polar orthorhombic (Pca21) Hf0.5Zr0.5O2 with Sc on 12.5% of the cation sites and compensating vacancies on 3.12% of the O sites, film orientation (111), -2% biaxial strain, single quasi-random Hf14Zr14Sc4O62 supercell, lowest unconstrained path located for switching 32 formula units | r2SCAN+rVV10 (remark: the polar phase is strongly distorted) | volume per cation site (at the transition state) 32.95 Å³ | calculated band gap (at the transition state) 4.2 eV
rutile SnO2 [P42/mnm], Cd on Sn's site, net spin 3 μB at charge +1 and 2 μB at charge 0, in a metastable form at charge 0 | DFT-HSE06 (remark: such barriers missed their lab check, and real ones can be far lower) | Marcus capture barrier (electron capture at charge +1) 1.17 eV | classical capture barrier from the configuration-coordinate curves (hole capture at charge 0) 0.00 eV | Marcus capture barrier (hole capture at charge 0) 0.00 eV
amorphous phase of In-Ga-Zn-O with 5:1:3 cation stoichiometry, O atom (bonded to 1 In, 1 Ga and 2 Zn; 3.06 Å from the defect) at an O vacancy holding one H (charge -1; as H on metal; the missing O was bonded to 2 In and 2 Zn; nearest metals In at 1.6 Å, In at 2.0 Å, Zn at 2.1 Å, Zn at 3.2 Å and Zn at 3.5 Å) | HSE06 on r2SCAN geometries (remark: such values missed their lab check; a learned potential made the glass; metals trap two of the electrons, and in HSE06 such forms are almost never as stable as charge +1) | quadrupole coupling C_Q of ¹⁷O -3.47 MHz
Al(C2H5)3 adsorbed on Al-terminated θ-CuAl2(001) precovered with 3.3 (Cp) per nm², 1.83 nm² cell | RPBE//rev-vdW-DF2 (remark: the same calculation in rev-vdW-DF2 missed its lab check on clean surfaces) | adsorption energy (negative if bound) 0.21 eV
gas-phase ligand exchange Hf(N(CH3)2)4 + Zn(C2H5)2 → Hf(N(CH3)2)3(C2H5) + Zn(N(CH3)2)(C2H5) | PW6B95-D3(BJ)//ωB97X-D3(BJ) (remark: not checked against measurements) | reaction enthalpy at 298 K 69.4 kJ/mol
GaP (space group F-43m) doped with 7.7×10²⁰ cm⁻³ O occupying 3.12% of the P sublattice, periodic neutral impurities, r2SCAN lattice of the undoped host, spin-orbit coupling neglected | TASK on r2SCAN geometries (remark: not checked against measurements) | magnetic moment per dopant 0.85 μB | magnetic moment on O -0.02 μB | magnetic moment on O's neighbors 0.27 μB
a free-standing (010) film of 6 cation layers cut from polar orthorhombic (Pca21) ZrO2, polar axis c, at -3% biaxial strain, bare | r2SCAN+rVV10 (remark: not checked against measurements; it may have no barrier to the lower form; only metastable) | surface stress along the cell's 4.93 Å edge (positive if tensile) 4.06 N/m | surface stress perpendicular to the cell's 4.93 Å edge (positive if tensile) 5.98 N/m | magnitude of the shear surface stress along the cell's 4.93 Å edge 0.76 N/m
O vacancy near the a-SiO2/monolayer-MoS2 interface, at a depth of 1.8 Å in amorphous SiO2 from interface 1 | r2SCAN+rVV10 (remark: one site in one model; includes a wider rearrangement of the stack; the same calculation in HSE06 missed its lab check) | transition level above valence band of monolayer MoS2 (+2/0) 0.24 eV
β-silicon nitride, Mg-for-Si substitution next to a Hf-for-Si substitution, lowest-energy structure taken separately for each charge | DFT-HSE06 (remark: not checked against measurements) | change in formation energy at a hydrostatic volume change of -1.5% (charge -2, Fermi level at the valence band top) 504 meV | change in formation energy at a hydrostatic volume change of +1.5% (charge -2, Fermi level at the valence band top) -504 meV | change in formation energy at -2% biaxial strain in the (001) plane (charge -2, Fermi level at the valence band top) 700 meV | change in formation energy at +2% biaxial strain in the (001) plane (charge -2, Fermi level at the valence band top) -827 meV | change in formation energy at -1% strain under uniaxial stress along [100] in the most favourable orientation (charge -2, Fermi level at the valence band top) 10 meV | change in formation energy at +1% strain under uniaxial stress along [100] in the most favourable orientation (charge -2, Fermi level at the valence band top) -228 meV
amorphous phase of In-Ga-Zn-O with 2:3:1 cation stoichiometry, In atom (bonded to 5 O; 2.76 Å from the defect) at an O vacancy with one H 2.5 Å away (charge -1; as H on metal; the missing O was bonded to 2 In, 1 Ga and 1 Zn; the metals nearest to the vacant site are In at 1.6 Å, Ga at 1.7 Å, Zn at 2.3 Å, In at 2.6 Å and In at 3.5 Å) | DFT-r2SCAN (remark: not checked against measurements; a learned potential made the glass; metals trap two of the electrons, and in HSE06 such forms are almost never as stable as charge +1; without the cell's charged background, about 0.2 eV higher per unit of positive charge; with the core hole its sign may differ) | initial-state In 1s binding-energy shift (relative to its element's mean in the defect-free film) 0.33 eV | initial-state In 1s binding-energy shift (relative to the same atom without the defect) 0.36 eV
ordered Hf0.5Zr0.5O2 [Pc], Sr-for-Hf substitution, net magnetization 1 μB (q = +1), 0 μB (q = 0) | DFT-HSE06 (remark: the same atoms are lower as another defect; the host also self-traps holes; such energies were too low in their lab check) | vertical photoionization energy (hole release from charge +1) 2.19 eV
BN [F-43m], Rh on B's site | DD-RSH-CAM | distance from the Rh atom to its nearest neighbour, N (charge -1) 1.90 Å | displacement of the Rh atom from the lattice site (charge -1) 0.00 Å | distance from the Rh atom to its nearest neighbour, N (charge -2) 1.91 Å | displacement of the Rh atom from the lattice site (charge -2) 0.09 Å
HfAl3 [I4/mmm], free-standing 0.7 nm thick (112) film, D0₂₂ structure, 3 atomic layers | DFT-r2SCAN | density of states at the Fermi level 0.613 states/(eV atom)
near-interface V_Al, SiO2 on the polar faces of Al0.25Ga0.75N, depth 1.4 Å in Al0.25Ga0.75N, interface 2 = N-polar (000-1) Al0.25Ga0.75N meeting SiO2, 4 N nearest neighbours | DFT-r2SCAN (remark: one site in one model; the same calculation in HSE06 missed its lab check) | effective correlation energy U (charge -2) 0.84 eV
alpha-quartz SiO2 [P3221], S on O's site next to Zr on Si's site, net spin 0 μB at charge 0 and 1 μB at charge -1 | HISS (remark: this method missed its lab check) | transition level above valence band (0/-1) 7.76 eV | transition level below conduction band (0/-1) 1.21 eV
GaN(10-10) with one OH on each surface Ga atom and one H on each surface N atom, surface Ga atom (bonded to 3 N, and to Cl of the adsorbate; 1.7 Å below the adsorbate-free surface's top heavy atom) beside reacted SiMe3Cl (split into C3H10OSi (with OH from the slab, with no bond to the surface) and Cl (on Ga)), at a coverage of 1.01/nm² | HSE06 ΔSCF on r2SCAN+rVV10 geometries (remark: its lab check passed, but had no case like this; its calibration, in a metal, may not carry over; other products may be lower) | core-level Ga 2p3/2 binding energy (from the vacuum level of the adsorbate-free surface, calibrated to one measured line) 1122.72 eV
the reaction N2H4* + F* → NH2NH* + HF* on Ir(211) precovered with 12.8 F per nm², 1.09 nm² cell | harmonic transition-state theory on optB88-vdW//rev-vdW-DF2 (remark: the same calculation in rev-vdW-DF2 missed its lab check on clean surfaces' barriers; the layer rearranges into a higher form than its reference, and a lower one may exist; an adsorbed state may be short-lived) | log10 of the backward rate constant in s⁻¹ (300 °C, per site at unit coverages) 6.1
zinc-blende GaAs [F-43m], Ag on Ga's site, charge -1, spin 1/2, about C1 symmetry, nucleus: Ga with 4 As at 2.43 to 2.47 Å, 2.43 Å from the atom with the most spin | DD-PBE0 on HSE06 geometries (remark: sensitive to the k-mesh) | net spin on the atom (in its Voronoi cell) 0.010 electrons
bond-breaking step SiBr3CH3* → SiBr3* + CH3* on C54-TiSi2(131) (a < b < c) terminated in Si/Ti | optB88-vdW//rev-vdW-DF2 (remark: not checked against measurements) | reaction energy (each species adsorbed separately) -1.12 eV
initially bare tetragonal SrTiO3(001), TiO2-ended, after adsorbing 2.5 HBr per nm², 1.21 nm² cell | r2SCAN+rVV10 (remark: a rebuilt layer, which a real surface needn't reach; from a provisional projection) | mean Br-Ti ICOHP (added Br bonded to 1 Ti) -3.55 eV | mean Br-Ti bond order ICOBI (added Br bonded to 1 Ti) 0.75
MoN (molybdenum mononitride) [Pnma], O(i) diffusion, O kicks out a host N in its rest configuration, highest-energy saddle point for 3D diffusion, 1×N around O, displaced host N | DFT-r2SCAN (remark: rough, from a coarse k-mesh) | relaxation volume 11.6 Å³
adsorbate-free wurtzite-structure ZnO(10-10), ordered monolayer of the thiol C11H24OS (R-SH → RS* + H*, R = 11-hydroxyundecyl, H* on a surface anion), 2-molecule cell, 3.98 molecules/nm² | r2SCAN+rVV10 on rev-vdW-DF2 geometries (remark: this kind of calculation missed its lab check; such changes were mostly too negative) | change in work function on coating (the step in the vacuum level, with no band bending) -0.87 eV
gas-phase dissociative electron attachment e⁻ + Ga(OH)(Me-amd)2 → Ga(OH)(Me-amd) + Me-amd⁻, Me-amd: N,N'-dimethylacetamidinato | B2GP-PLYP-D3(BJ)//ωB97X-D3(BJ) (remark: not checked against measurements) | thermochemical threshold energy at 0 K 2.12 eV
fluorinated bixbyite In2O3(111), with 3.4 F per nm², reaction In* + 3 F* + PEt3(g) → In vacancy + InF3(PEt3)(g) at a top In atom (originally bonded to 3 O and 3 F), 1.78 nm² cell | RPBE//r2SCAN+rVV10 (remark: not checked against measurements) | overall reaction energy per atom removed 2.49 eV